Compound & Space group & Method & Remark & Atomic volume [Å³/atom] \\
\hline
ordered Cd$_{0.5}$Hg$_{0.5}$Se & #115 & DFT-PBE & - & 30.2 \\
La$_{2}$ScAlO$_{6}$ (lanthanum scandium aluminum oxide) & #225 & MACE-MPA-0 (machine-learned potential) & - & 12.1 \\
Sr2HfSnO6 & P4/mmm & DFT-PBEsol & - & 13.6 \\
Cd$_{2}$AsCl & #156 & RPBE & doubtful: it relaxed to a cell whose proportions differ from the given one's by over 8% & 37.3 \\